DFT results

formula & symmetry & method & result \\
\hline
RbCr3S3 & P63/m & DFT-r2SCAN & Rb RMS displacement per axis at 0 K 0.057 angstrom; Cr RMS displacement per axis at 0 K 0.046 angstrom; S RMS displacement per axis at 0 K 0.053 angstrom \\
cesium sodium vanadium chloride (Cs$_2$NaVCl$_6$) & Fm$\bar{3}$m & r2SCAN+U+rVV10 & Cs RMS displacement per axis at 0 K 0.049 angstrom; Na RMS displacement per axis at 0 K 0.070 angstrom; V RMS displacement per axis at 0 K 0.045 angstrom; Cl RMS displacement per axis at 0 K 0.063 angstrom \\
lanthanum oxide (La$_2$O) & P4/mmm & DFT-r2SCAN & La RMS displacement per axis at 0 K 0.040 angstrom; O RMS displacement per axis at 0 K 0.065 angstrom \\
TbIr2Ge2 & P4/nmm & DFT-r2SCAN & Tb RMS displacement per axis at 0 K 0.037 angstrom; Ir RMS displacement per axis at 0 K 0.031 angstrom; Ge RMS displacement per axis at 0 K 0.038 angstrom \\
sodium lithium barium hydride (NaLi$_2$Ba$_3$H$_9$) & P$\bar{3}$m1 & DFT-r2SCAN & Na RMS displacement per axis at 0 K 0.061 angstrom; Li RMS displacement per axis at 0 K 0.087 angstrom; Ba RMS displacement per axis at 0 K 0.040 angstrom; H RMS displacement per axis at 0 K 0.156 angstrom \\
Mg$_2$TeSe & I$\bar{4}$2d & r2SCAN+rVV10 & Mg RMS displacement per axis at 0 K 0.062 angstrom; Te RMS displacement per axis at 0 K 0.044 angstrom; Se RMS displacement per axis at 0 K 0.047 angstrom \\
B2 RhAl & Pm-3m & DFT-r2SCAN & Rh RMS displacement per axis at 0 K 0.032 angstrom; Al RMS displacement per axis at 0 K 0.047 angstrom \\
Zn3BeTe4 & I-42m & r2SCAN+rVV10 & Zn RMS displacement per axis at 0 K 0.049 angstrom; Be RMS displacement per axis at 0 K 0.072 angstrom; Te RMS displacement per axis at 0 K 0.038 angstrom \\
BaMnPF & P4/nmm & DFT-r2SCAN & Ba RMS displacement per axis at 0 K 0.038 angstrom; Mn RMS displacement per axis at 0 K 0.045 angstrom; P RMS displacement per axis at 0 K 0.051 angstrom; F RMS displacement per axis at 0 K 0.064 angstrom \\
CaSn(H$_2$PO$_2$)$_6$ & R$\bar{3}$ & r2SCAN+rVV10 & Ca RMS displacement per axis at 0 K 0.055 angstrom; Sn RMS displacement per axis at 0 K 0.039 angstrom; H RMS displacement per axis at 0 K 0.148 angstrom; P RMS displacement per axis at 0 K 0.057 angstrom; O RMS displacement per axis at 0 K 0.074 angstrom \\
V$_3$GeC & Cmcm & DFT-r2SCAN & V RMS displacement per axis at 0 K 0.039 angstrom; Ge RMS displacement per axis at 0 K 0.036 angstrom; C RMS displacement per axis at 0 K 0.051 angstrom \\
ZrAs$_2$O$_7$ & C2/c & DFT-r2SCAN & Zr RMS displacement per axis at 0 K 0.035 angstrom; As RMS displacement per axis at 0 K 0.037 angstrom; O RMS displacement per axis at 0 K 0.063 angstrom \\
Co2FeSnO6 & R3 & r2SCAN+U & Co RMS displacement per axis at 0 K 0.036 angstrom; Fe RMS displacement per axis at 0 K 0.038 angstrom; Sn RMS displacement per axis at 0 K 0.030 angstrom; O RMS displacement per axis at 0 K 0.051 angstrom \\
GdOs$_2$CP & Cmcm & DFT-r2SCAN & Gd RMS displacement per axis at 0 K 0.031 angstrom; Os RMS displacement per axis at 0 K 0.029 angstrom; C RMS displacement per axis at 0 K 0.053 angstrom; P RMS displacement per axis at 0 K 0.043 angstrom \\
CdI2-type CoBr$_2$ & - & r2SCAN+U+rVV10 & Co RMS displacement per axis at 0 K 0.050 angstrom; Br RMS displacement per axis at 0 K 0.046 angstrom \\
Nb$_5$Ge$_3$B & P6$_3$/mcm & DFT-r2SCAN & Nb RMS displacement per axis at 0 K 0.033 angstrom; Ge RMS displacement per axis at 0 K 0.036 angstrom; B RMS displacement per axis at 0 K 0.057 angstrom \\